Calculated properties

Calculations on an unsupported nanowire of diameter 0.84 nm with its axis along [100], made of Ir [#225] (periodic cell of 15 atoms, current parallel to the wire, at 300 K) with RPBE on rescaled r2SCAN geometries (remark: not checked against measurements; the relaxation wasn't fully converged; functionals differ widely on its moments) yield a ballistic conductance of 8.75 G₀, a Sharvin conductance per unit cross section GSh/A of 1.20 ×10¹⁵ S/m², a specific ballistic conductance (G/A) divided by its bulk value of 0.595, a CRTA conductivity divided by the bulk value at identical τ of 0.196 and a majority-spin ballistic conductance fraction G_maj/(G_maj + G_min) of 48 %.
Calculations on a free-standing 1.02 nm diameter [001] nanowire of MoSi2 [I4/mmm] (48 atoms per repeat, as Mo16Si32, 300 K, current along the wire) with PBEsol on rescaled r2SCAN geometries (remark: not checked against measurements; the k-mesh may miscount a channel) yield a conductance in the ballistic limit (Fermi energy shifted by -0.2 eV) of 7.58 G₀, a conductance in the ballistic limit (Fermi energy shifted by -0.1 eV) of 5.89 G₀, a conductance in the ballistic limit (Fermi energy shifted by +0.1 eV) of 4.02 G₀ and a conductance in the ballistic limit (Fermi energy shifted by +0.2 eV) of 4.27 G₀.
Calculations on an unsupported nanowire of diameter 0.75 nm with its axis along [111], made of Ta [#229] (periodic cell of 7 atoms, current parallel to the wire, at 300 K) with PBEsol + non-self-consistent spin-orbit coupling on rescaled r2SCAN geometries (remark: not checked against measurements; functionals differ widely on its moments) yield a conductance in the ballistic limit (Fermi energy shifted by -0.2 eV) of 4.12 G₀, a conductance in the ballistic limit (Fermi energy shifted by -0.1 eV) of 6.35 G₀, a conductance in the ballistic limit (Fermi energy shifted by +0.1 eV) of 7.67 G₀ and a conductance in the ballistic limit (Fermi energy shifted by +0.2 eV) of 9.38 G₀.
With PBEsol on rescaled r2SCAN geometries, we obtain for a free-standing 0.91 nm diameter [100] nanowire of NiAl [Pm-3m] (16 atoms per repeat, as Al8Ni8, 300 K, current along the wire) (remark: not checked against measurements; functionals differ widely on its moments) a ballistic conductance of 11.4 G₀, a Sharvin conductance per unit cross section GSh/A of 1.35 ×10¹⁵ S/m², a specific ballistic conductance (G/A) divided by its bulk value of 1.36 and a CRTA conductivity divided by the bulk value at identical τ of 0.773.
With PBEsol on rescaled r2SCAN geometries, we obtain for an unsupported nanowire of diameter 0.55 nm with its axis along [100], made of Si2 Ti1 [#63] (6 atoms per unit cell, composition Ti₂Si₄, T = 300 K, transport along the wire axis) (remark: not checked against measurements; very sensitive to the Fermi level) a conductance in the ballistic limit (Fermi energy shifted by -0.2 eV) of 4.12 G₀, a conductance in the ballistic limit (Fermi energy shifted by -0.1 eV) of 3.54 G₀, a conductance in the ballistic limit (Fermi energy shifted by +0.1 eV) of 1.97 G₀ and a conductance in the ballistic limit (Fermi energy shifted by +0.2 eV) of 2.60 G₀.
Calculations on an unsupported nanowire of diameter 0.86 nm with its axis along [010], made of Pt1 Si1 [#62] (14 atoms per unit cell, composition Pt₇Si₇, T = 300 K, transport along the wire axis) with DFT-r2SCAN (remark: not checked against measurements; partly reconstructed from the ideal cut) yield a conductance in the ballistic limit (Fermi energy shifted by -0.2 eV) of 4.71 G₀, a conductance in the ballistic limit (Fermi energy shifted by -0.1 eV) of 3.41 G₀, a conductance in the ballistic limit (Fermi energy shifted by +0.1 eV) of 3.06 G₀ and a conductance in the ballistic limit (Fermi energy shifted by +0.2 eV) of 3.69 G₀.
Calculations on an unsupported nanowire of diameter 0.96 nm with its axis along [100], made of Al1 Co1 [#221] (18 atoms per unit cell, composition Al₉Co₉, T = 300 K, transport along the wire axis) with DFT-PBEsol (remark: not checked against measurements) yield a ballistic conductance of 6.88 G₀, a Sharvin conductance per unit cross section GSh/A of 0.744 ×10¹⁵ S/m², a specific ballistic conductance (G/A) divided by its bulk value of 1.53, a CRTA conductivity divided by the bulk value at identical τ of 1.01 and a majority-spin ballistic conductance fraction G_maj/(G_maj + G_min) of 51 %.
With DFT-r2SCAN, we obtain for a free-standing 0.43 nm diameter [010] nanowire of NiSi [Pnma] (4 atoms per repeat, as Ni2Si2, 300 K, current along the wire) (remark: not checked against measurements; gapped, so only thermal carriers conduct and the value is very unsure) a ballistic conductance of 0.0047 G₀, a Sharvin conductance per unit cross section GSh/A of 0.0026 ×10¹⁵ S/m², a specific ballistic conductance (G/A) divided by its bulk value of 0.0045 and a CRTA conductivity divided by the bulk value at identical τ of 0.0020.
With PBEsol on rescaled r2SCAN geometries, we obtain for an unsupported nanowire of diameter 0.6 nm with its axis along [2-1-10], made of C1 W1 [#187] (8 atoms per unit cell, composition W₄C₄, T = 300 K, transport along the wire axis) (remark: not checked against measurements) a ballistic conductance of 4.28 G₀, a Sharvin conductance per unit cross section GSh/A of 1.17 ×10¹⁵ S/m², a specific ballistic conductance (G/A) divided by its bulk value of 3.85 and a CRTA conductivity divided by the bulk value at identical τ of 3.88.
Calculations on an unsupported nanowire of diameter 0.99 nm with its axis along [111], made of Au [#225] (periodic cell of 31 atoms, current parallel to the wire, at 300 K) with PBEsol on rescaled r2SCAN geometries (remark: not checked against measurements) yield a conductance in the ballistic limit (Fermi energy shifted by -0.2 eV) of 3.52 G₀, a conductance in the ballistic limit (Fermi energy shifted by -0.1 eV) of 6.96 G₀, a conductance in the ballistic limit (Fermi energy shifted by +0.1 eV) of 6.74 G₀ and a conductance in the ballistic limit (Fermi energy shifted by +0.2 eV) of 6.01 G₀.
Calculations on a free-standing 1.21 nm diameter [100] nanowire of Rh [Fm-3m] (32 atoms per repeat, 300 K, current along the wire) with PBEsol on rescaled r2SCAN geometries (remark: not checked against measurements; functionals differ widely on its moments) yield a conductance in the ballistic limit (Fermi energy shifted by -0.2 eV) of 19.6 G₀, a conductance in the ballistic limit (Fermi energy shifted by -0.1 eV) of 15.8 G₀, a conductance in the ballistic limit (Fermi energy shifted by +0.1 eV) of 19.0 G₀ and a conductance in the ballistic limit (Fermi energy shifted by +0.2 eV) of 19.5 G₀.
Calculations on an unsupported nanowire of diameter 0.98 nm with its axis along [110], made of Al1 Rh1 [#221] (24 atoms per unit cell, composition Al₁₂Rh₁₂, T = 300 K, transport along the wire axis) with DFT-r2SCAN (remark: not checked against measurements) yield a conductance in the ballistic limit (Fermi energy shifted by -0.2 eV) of 5.65 G₀, a conductance in the ballistic limit (Fermi energy shifted by -0.1 eV) of 7.01 G₀, a conductance in the ballistic limit (Fermi energy shifted by +0.1 eV) of 5.56 G₀ and a conductance in the ballistic limit (Fermi energy shifted by +0.2 eV) of 6.36 G₀.
Calculations on an unsupported nanowire of diameter 0.95 nm with its axis along [111], made of Al [#225] (periodic cell of 31 atoms, current parallel to the wire, at 300 K) with DFT-r2SCAN (remark: not checked against measurements) yield a ballistic conductance of 6.86 G₀, a Sharvin conductance per unit cross section GSh/A of 0.746 ×10¹⁵ S/m², a specific ballistic conductance (G/A) divided by its bulk value of 0.531 and a CRTA conductivity divided by the bulk value at identical τ of 0.312.
With RPBE on rescaled r2SCAN geometries, we obtain for an unsupported nanowire of diameter 0.64 nm with its axis along [001], made of Ni2 Si1 [#62] (21 atoms per unit cell, composition Ni₁₄Si₇, T = 300 K, transport along the wire axis) (remark: not checked against measurements; very sensitive to the Fermi level) a ballistic conductance of 2.08 G₀, a Sharvin conductance per unit cross section GSh/A of 0.486 ×10¹⁵ S/m², a specific ballistic conductance (G/A) divided by its bulk value of 0.824 and a CRTA conductivity divided by the bulk value at identical τ of 0.513.
Calculations on an unsupported nanowire of diameter 1.29 nm with its axis along [110], made of As1 Nb1 [#109] (36 atoms per unit cell, composition Nb₁₈As₁₈, T = 300 K, transport along the wire axis) with PBEsol on rescaled r2SCAN geometries (remark: not checked against measurements; partly reconstructed from the ideal cut; the k-mesh may miscount a channel) yield a ballistic conductance of 4.90 G₀, a Sharvin conductance per unit cross section GSh/A of 0.297 ×10¹⁵ S/m², a specific ballistic conductance (G/A) divided by its bulk value of 4.82 and a CRTA conductivity divided by the bulk value at identical τ of 2.46.
Calculations on a free-standing 1.72 nm diameter [110] nanowire of Pt [Fm-3m] (43 atoms per repeat, 300 K, current along the wire) with PBEsol + non-self-consistent spin-orbit coupling (remark: not checked against measurements; the k-mesh may miscount a channel) yield a conductance in the ballistic limit (Fermi energy shifted by -0.2 eV) of 35.5 G₀, a conductance in the ballistic limit (Fermi energy shifted by -0.1 eV) of 37.3 G₀, a conductance in the ballistic limit (Fermi energy shifted by +0.1 eV) of 33.6 G₀ and a conductance in the ballistic limit (Fermi energy shifted by +0.2 eV) of 30.5 G₀.
With RPBE on rescaled r2SCAN geometries, we obtain for a free-standing 0.45 nm diameter [111] nanowire of RhSi [P213] (10 atoms per repeat, as Rh5Si5, 300 K, current along the wire) (remark: not checked against measurements; partly reconstructed from the ideal cut; very sensitive to the Fermi level) a conductance in the ballistic limit (Fermi energy shifted by -0.2 eV) of 0.150 G₀, a conductance in the ballistic limit (Fermi energy shifted by -0.1 eV) of 1.28 G₀, a conductance in the ballistic limit (Fermi energy shifted by +0.1 eV) of 1.92 G₀ and a conductance in the ballistic limit (Fermi energy shifted by +0.2 eV) of 2.11 G₀.
Calculations on an unsupported nanowire of diameter 0.63 nm with its axis along [110], made of Nb [#229] (periodic cell of 8 atoms, current parallel to the wire, at 300 K) with DFT-r2SCAN (remark: not checked against measurements; very sensitive to the Fermi level) yield a ballistic conductance of 2.84 G₀, a Sharvin conductance per unit cross section GSh/A of 0.705 ×10¹⁵ S/m², a specific ballistic conductance (G/A) divided by its bulk value of 0.382 and a CRTA conductivity divided by the bulk value at identical τ of 0.250.
With PBEsol on rescaled r2SCAN geometries, we obtain for an unsupported nanowire of diameter 0.55 nm with its axis along [110], made of Mo2 N1 [#141] (12 atoms per unit cell, composition Mo₈N₄, T = 300 K, transport along the wire axis) (remark: not checked against measurements; partly reconstructed from the ideal cut; functionals differ widely on its moments; its moments gain little, and may vanish with more k-points) a conductance in the ballistic limit (Fermi energy shifted by -0.2 eV) of 0.911 G₀, a conductance in the ballistic limit (Fermi energy shifted by -0.1 eV) of 1.46 G₀, a conductance in the ballistic limit (Fermi energy shifted by +0.1 eV) of 1.06 G₀ and a conductance in the ballistic limit (Fermi energy shifted by +0.2 eV) of 0.867 G₀.
Calculations on an unsupported nanowire of diameter 1.31 nm with its axis along [111], made of Al3 Sc1 [#221] (56 atoms per unit cell, composition Al₄₂Sc₁₄, T = 300 K, transport along the wire axis) with DFT-r2SCAN (remark: not checked against measurements) yield a ballistic conductance of 3.38 G₀, a Sharvin conductance per unit cross section GSh/A of 0.194 ×10¹⁵ S/m², a specific ballistic conductance (G/A) divided by its bulk value of 0.355 and a CRTA conductivity divided by the bulk value at identical τ of 0.0999.
Calculations on a free-standing 1.58 nm diameter [100] nanowire of PtAl [P213] (66 atoms per repeat, as Al33Pt33, 300 K, current along the wire) with PBEsol on rescaled r2SCAN geometries (remark: not checked against measurements; the k-mesh may miscount a channel) yield a conductance in the ballistic limit (Fermi energy shifted by -0.2 eV) of 4.45 G₀, a conductance in the ballistic limit (Fermi energy shifted by -0.1 eV) of 4.39 G₀, a conductance in the ballistic limit (Fermi energy shifted by +0.1 eV) of 3.20 G₀ and a conductance in the ballistic limit (Fermi energy shifted by +0.2 eV) of 4.28 G₀.
With RPBE on rescaled r2SCAN geometries, we obtain for a free-standing 0.57 nm diameter [111] nanowire of Cu [Fm-3m] (14 atoms per repeat, 300 K, current along the wire) (remark: not checked against measurements; very sensitive to the Fermi level) a ballistic conductance of 1.92 G₀, a Sharvin conductance per unit cross section GSh/A of 0.546 ×10¹⁵ S/m², a specific ballistic conductance (G/A) divided by its bulk value of 0.512 and a CRTA conductivity divided by the bulk value at identical τ of 0.241.
With PBEsol on rescaled r2SCAN geometries, we obtain for an unsupported nanowire of diameter 0.94 nm with its axis along [111], made of N1 Ti1 [#225] (54 atoms per unit cell, composition Ti₂₇N₂₇, T = 300 K, transport along the wire axis) (remark: not checked against measurements; functionals differ widely on its moments; the k-mesh may miscount a channel) a conductance in the ballistic limit (Fermi energy shifted by -0.2 eV) of 2.99 G₀, a conductance in the ballistic limit (Fermi energy shifted by -0.1 eV) of 3.37 G₀, a conductance in the ballistic limit (Fermi energy shifted by +0.1 eV) of 1.20 G₀ and a conductance in the ballistic limit (Fermi energy shifted by +0.2 eV) of 2.52 G₀.
With PBEsol on rescaled r2SCAN geometries, we obtain for an unsupported nanowire of diameter 0.63 nm with its axis along [10-10], made of Mo1 P1 [#187] (12 atoms per unit cell, composition Mo₆P₆, T = 300 K, transport along the wire axis) (remark: not checked against measurements; partly reconstructed from the ideal cut) a ballistic conductance of 1.99 G₀, a Sharvin conductance per unit cross section GSh/A of 0.506 ×10¹⁵ S/m², a specific ballistic conductance (G/A) divided by its bulk value of 0.817 and a CRTA conductivity divided by the bulk value at identical τ of 0.490.